Computed values

formula & symmetry & system & theory & result & measured \\
\hline
Ti2V2C3 & C2/m & boron interstitial & r2SCAN meta-GGA & binding energy of an extra boron atom to the host lattice -0.02 eV; change in cell volume induced by one extra boron atom 2.0 Å³; change in total cell magnetisation on addition of one boron atom 0.00 μ_B & - \\
ZnRu2O6 & P321 & - & r2SCAN meta-GGA & K0 226 GPa & - \\
Cu2InAlSe4 & I-4 & - & HSE06+D3 & mean atomic volume 22.3 Å3/atom & - \\
Ba8Sr8Ti15SnO48 & Imm2 & - & r2SCANh & mean atomic volume 12.4 Å3/atom & - \\
LiPr2Ir2 & Immm & - & DFT (PBEsol) & E_f -0.44 eV per atom & - \\
In32P31N & P-43m & - & r2SCAN+rVV10 & K0 72 GPa & - \\
PdAl3 & P21/m & - & r2SCAN meta-GGA & E_form of the lowest-energy stoichiometric antisite pair 0.98 eV & - \\
Zn3Te2Se & Cc & chlorine interstitial & r2SCAN+rVV10 & change in cell volume induced by one extra chlorine atom 28.9 Å³; change in total cell magnetisation on addition of one chlorine atom 1 μ_B & - \\
CaAg3Ga2 & Cmmm & neutral calcium monovacancy, Ca-rich & r2SCAN meta-GGA & E_form 2.72 eV & - \\
TmCo6Si4 & P-6m2 & - & r2SCAN meta-GGA & E_f -0.53 eV per atom & - \\
MnCoGe4 & I4/m & (110) surface & r2SCAN meta-GGA & workfunction 4.81 eV & - \\
full-Heusler Ni2MnSn & - & - & r2SCAN meta-GGA & shear modulus G 47 GPa; Young's modulus 128 GPa & - \\
Mg2Nb2O7 & C2/m & - & derived from HSE06, and from the study of self-trapping (r2SCAN, with the carrier's self-interaction removed), with any spin-orbit correction & theoretical band gap (including any spin-orbit correction) minus the self-trapped electron level depth 2.98 eV & - \\
Y4SbS2 & Cmcm & neutral sulfur monovacancy & r2SCAN meta-GGA & change in total cell magnetization due to one vacancy 0.00 μ_B & - \\
NdCrO4 & I41/amd & - & HSE06 hybrid DFT & density 5.05 g/cc; energy relative to the most stable decomposition products -30 meV atom⁻¹ & - \\
CaCu2Si & Pnma & (011) face & r2SCAN meta-GGA & workfunction 2.41 eV & - \\
Ti3Cr2Ge3 & P63/mcm & - & DFT (PBEsol) & shear modulus G 67 GPa; Young's modulus 177 GPa & - \\
Tl2ZrTe3 & C2/m & - & HSE06 hybrid DFT & theoretical band gap 0.51 eV & - \\
SrCaMgP2 & Cmc21 & - & r2SCAN+rVV10 & mean atomic volume 24.6 Å3/atom & - \\
wurtzite InSb & P63mc & - & r2SCAN meta-GGA & E_f -0.24 eV per atom & InSb (zincblende, F-43m): formation enthalpy = -0.152 eV/atom (298 K) \\
Cs(NO3)2 & C2/c & (22-1) surface & r2SCAN meta-GGA & γ_surf 0.10 J/m2 & - \\
Te2SeO7 & Pmn21 & - & HSE06+D3 & theoretical direct gap Eg^dir 4.74 eV; theoretical fundamental gap including spin–orbit effects 4.54 eV; density 4.94 g/cc; energy relative to the most stable decomposition products 26 meV atom⁻¹ & density = 4.85 g/cm³ (X-ray diffraction) \\
La2MgRu2 & P4/mbm & - & r2SCAN meta-GGA & mean atomic volume 23.3 Å3/atom & - \\
Sr3Si2As4 & C2/c & - & HSE06 hybrid DFT & theoretical band gap 1.49 eV & - \\